With PBE, we obtain for Mg2ZnS3 (space group Immm, No. 71) an energy of formation of -1.1 eV per atom. Calculations on Ca2BiTaO6 (space group Pmm2) with LAK (remark: doubtful: it includes the strain energy of another functional's geometry) yield an energy of formation of -2.7 eV per atom. Calculations on cubic HfO2 with PBE (remark: doubtful: it includes the strain energy of another functional's geometry) yield an energy of formation of -3.5 eV per atom. Experimentally, HfO2 (phase not stated) has a formation enthalpy of -1118 kJ/mol (298 K). With r²SCAN, we obtain for Pt2ZnCoO4 (space group P2/m, No. 10) (remark: doubtful: it includes the strain energy of another functional's geometry) an energy of formation of -1.0 eV per atom. With r²SCAN, we obtain for AlB2PAs2 (space group P3m1, No. 156) an energy of formation of -0.2 eV per atom. Calculations on Co3Sn2Te2 (space group R-3m) with LDA (remark: doubtful: it includes the strain energy of another functional's geometry) yield an energy of formation of 0.0 eV per atom. Calculations on LaCuHf2O6 (space group P4/mmm) with revPBE (remark: doubtful: it includes the strain energy of another functional's geometry) yield an energy of formation of -2.7 eV per atom. With MACE-MPA-0 (machine-learned potential), we obtain for In4P2BiSb (space group R3m) an energy of formation of -0.1 eV per atom. With PBEsol+D3, we obtain for GaAlN2 (space group P3m1, No. 156) (P3m1 order with 17% unlike pairs) (remark: doubtful: it includes the strain energy of another functional's geometry) an energy of formation of -1.0 eV per atom. With PBEsol, we obtain for CoAgCu2 (space group Pmm2, No. 25) an energy of formation of 0.3 eV per atom. With PBEsol, we obtain for MgZnO2 (space group C2/m, No. 12) an energy of formation of -2.1 eV per atom. Calculations on Li2SeO (space group P-6m2, No. 187) with PBE yield an energy of formation of -0.9 eV per atom. With MACE-MPA-0 (machine-learned potential), we obtain for ScAlGa2N4 (space group R3m, No. 160) an energy of formation of -0.8 eV per atom. With PBEsol, we obtain for Nb6WC2O5 (space group P3m1, No. 156) an energy of formation of -1.2 eV per atom. With optB88-vdW, we obtain for MnAs (space group P63/mmc, No. 194) (started as wurtzite) (remark: not the ground state) an energy of formation of 0.1 eV per atom. As measured, MnAs (P63/mmc) has a formation enthalpy of -57.3 kJ/mol (kaneite, single crystal, 298.15 K). With PBEsol, we obtain for SnSiGe2 (space group R3m, No. 160) an energy of formation of 0.1 eV per atom.